Computed values

| crystal | space group | functional | result |
|---|---|---|---|
| RaOs2F12 | P-1, triclinic | r2SCAN+rVV10 | n-type DOS effective mass 26 mₑ; conduction-band effective DOS at room temperature 3.4e+21 per cm³; energy separation to the next conduction band of the same spin 0.03 eV; hole DOS mass mdh 24 mₑ; effective density of states for holes at room temperature 2.9e+21 per cm³; splitting between the top valence band and the next same-spin band 0.00 eV |
| Fe5Ti3O12 | P1, triclinic | r2SCAN+U | n-type DOS effective mass 11 mₑ; conduction-band effective DOS at room temperature 8.8e+20 per cm³; energy separation to the next conduction band of the same spin 0.01 eV; separation between the spin-up and spin-down conduction band minima 0.11 eV; hole effective mass 26 mₑ; hole DOS mass mdh 9.5 mₑ |
| LaYZr2O7 | Imma | r2SCAN meta-GGA | n-type DOS effective mass 0.86 mₑ; conduction-band effective DOS at room temperature 2e+19 per cm³; gap to the next-higher conduction band 1.03 eV; hole effective mass 1.8 mₑ; hole DOS mass mdh 3.4 mₑ; effective density of states for holes at room temperature 1.6e+20 per cm³ |
| C10H12N2O5S | P21, monoclinic | r2SCAN+rVV10 | n-type DOS effective mass 3.4 mₑ; conduction-band effective DOS at room temperature 1.6e+20 per cm³; gap to the next-higher conduction band 0.04 eV; hole effective mass 3.3 mₑ; hole DOS mass mdh 9.0 mₑ; effective density of states for holes at room temperature 6.8e+20 per cm³ |
| Tl3SbBr6 | P42/m, tetragonal | r2SCAN+rVV10 | n-type DOS effective mass 0.57 mₑ; conduction-band effective DOS at room temperature 1.1e+19 per cm³; gap to the next-higher conduction band 0.10 eV; hole effective mass 0.97 mₑ; hole DOS mass mdh 2.0 mₑ; effective density of states for holes at room temperature 7.2e+19 per cm³ |
| Fe2OsBr8 | C2/m, monoclinic | r2SCAN+U+rVV10 | n-type DOS effective mass 4.5 mₑ; conduction-band effective DOS at room temperature 2.4e+20 per cm³; energy separation to the next conduction band of the same spin 0.16 eV; separation between the spin-up and spin-down conduction band minima 1.49 eV; hole effective mass 3.8 mₑ; hole DOS mass mdh 6.0 mₑ |
| C20H18Cr | P21/c, monoclinic | r2SCAN+rVV10 | n-type DOS effective mass 12 mₑ; conduction-band effective DOS at room temperature 1.1e+21 per cm³; energy separation to the next conduction band of the same spin 0.22 eV; hole DOS mass mdh 14 mₑ; effective density of states for holes at room temperature 1.4e+21 per cm³; splitting between the top valence band and the next same-spin band 1.56 eV |
| CoV3(PO4)4 | P1, triclinic | r2SCAN+U | n-type DOS effective mass 3.4 mₑ; conduction-band effective DOS at room temperature 1.6e+20 per cm³; energy separation to the next conduction band of the same spin 0.32 eV; separation between the spin-up and spin-down conduction band minima 1.05 eV; hole effective mass 7.5 mₑ; hole DOS mass mdh 5.6 mₑ |